Simulation summary

| Formula | System | Method | Remark | lg(r_net / s⁻¹) per site, competing pathways excluded, T = 150 °C | lg(r_net / s⁻¹) per site, competing pathways excluded, T = 250 °C | lg(r_net / s⁻¹) per site, competing pathways excluded, T = 350 °C |
|---|---|---|---|---|---|---|
| OH-terminated amorphous HfO₂ (6.7 OH nm⁻²) | reaction O-H* + Hf(OiPr)4 → O-Hf(OiPr)3* + iPrOH (Hf(OiPr)4 = tetraisopropoxohafnium) at a full inhibitor layer of aniline (bound by aniline + OH* → C6H6N* + H2O; 4.2 per nm²), less one molecule per cell,, lateral cell area 1.19 nm², under 10 Pa of gas | transition-state theory on ωB97M-V//r2SCAN+rVV10 | not checked against measurements; a surface atom is drawn up, over an unknown barrier; crowded by its periodic images; from a constrained structure, not a true saddle; one patch of a glass that a learned potential made; the true top may be higher; with estimated vibrations | -5.2 | -5.4 | -5.6 |